DFT results

Calculations on CaAl$_{11}$ (I4$_{1}$/amd, No. 141) with DFT-r2SCAN yield an average volume per atom of 18.1 A^3/atom.
With r²SCAN+U, we obtain for MnCrSb$_{2}$O$_{8}$ (Cmmm, No. 65) an average volume per atom of 11.0 A^3/atom.